DFT results

Within PBE0-D3(BJ)//ωB97X-D3(BJ), gaseous Ru(PH3)⁻ (doublet, anion of: (phosphine)ruthenium) (remark: a ground state's spin is unsure) is found to have an electronic energy of the quartet relative to the doublet of 0.18 eV.

gaseous Ni(acac)2⁺ (doublet, cation of: bis(acetylacetonato)nickel) was studied in ωB97M-V//ωB97X-D3(BJ) (remark: a ground state's spin is unsure; spin-contaminated), where its electronic energy of the quartet relative to the doublet equals 0.06 eV.

gaseous Ru(EtCp)Me⁻ (doublet, anion of: (ethylcyclopentadienyl)(methyl)ruthenium) was studied in ωB97M-V//ωB97X-D3(BJ) (remark: a ground state's spin is unsure), where its electronic energy of the quartet relative to the doublet equals 0.14 eV.

gaseous IrOBr⁺ (doublet, cation of: bromooxoiridium) was studied in r²SCAN-D4//ωB97X-D3(BJ), where its electronic energy of the quartet relative to the doublet equals 0.17 eV.

Within r²SCAN-D4//ωB97X-D3(BJ), gaseous ZrMeF⁻ (doublet, anion of: fluoro(methyl)zirconium) is found to have an electronic energy of the quartet relative to the doublet of 0.22 eV.

gaseous RuOF2⁻ (doublet, anion of: difluorooxoruthenium) was studied in PBE0-D3(BJ)//ωB97X-D3(BJ), where its electronic energy of the quartet relative to the doublet equals 0.18 eV.

gaseous Ru(NMe2)2⁺ (doublet, cation of: bis(dimethylamido)ruthenium) was studied in B2GP-PLYP-D3(BJ)//ωB97X-D3(BJ) (remark: spin-contaminated), where its electronic energy of the quartet relative to the doublet equals 0.26 eV.

gaseous W(CO)3(PH3)⁺ (doublet, cation of: tricarbonyl(phosphine)tungsten) was studied in PBE0-D3(BJ)//ωB97X-D3(BJ), where its electronic energy of the quartet relative to the doublet equals 0.42 eV.

gaseous W(C6H6)⁻ (doublet, anion of: (benzene)tungsten) was studied in r²SCAN-D4//ωB97X-D3(BJ) (remark: a ground state's spin is unsure), where its electronic energy of the quartet relative to the doublet equals 0.13 eV.

Within PBE0-D3(BJ)//ωB97X-D3(BJ), gaseous Ta(NH2)2 (name: diamidotantalum) is found to have an electronic energy of the quartet relative to the doublet of 0.10 eV.

gaseous TiMe2⁻ (doublet, anion of: dimethyltitanium) was studied in r²SCAN-D4//ωB97X-D3(BJ), where its electronic energy of the quartet relative to the doublet equals 0.17 eV.

Within B2GP-PLYP-D3(BJ)//ωB97X-D3(BJ), gaseous CoMe(CO)3⁺ (doublet, cation of: tricarbonyl(methyl)cobalt) is found to have an electronic energy of the quartet relative to the doublet of 1.09 eV.